Simulation summary

Crystal	Symmetry	Case	Method	Remark	Maximum zone-center phonon frequency (no LO-TO splitting) [cm⁻¹]
YP5	P21/m	+1.6% uniaxial strain along [010], other dimensions held	hybrid DFT (HSE06)	without LO-TO splitting	514
Cu2SnS3	Imm2	-	MACE-MPA-0 (machine-learned potential)	without LO-TO splitting	328
CdInPSe	R3m	-	DFT (r2SCAN)	without LO-TO splitting	302
Ba₂IrNiO₆	Fm3̄m	-	DFT (r2SCAN)	without LO-TO splitting	707
Rh5Au	P4/mmm	on the lattice of Pt5Au	PET-OMat-S (machine-learned potential)	without LO-TO splitting	187
AuPt	R3̄m	-	DFT (PBEsol)	without LO-TO splitting	176
Al₂AuGaLa	Imm2	-	MACE-MPA-0 (machine-learned potential)	without LO-TO splitting	319
MgGeP2	I-42d	+1% biaxial strain in the (100) plane	SevenNet-0 (machine-learned potential)	without LO-TO splitting	329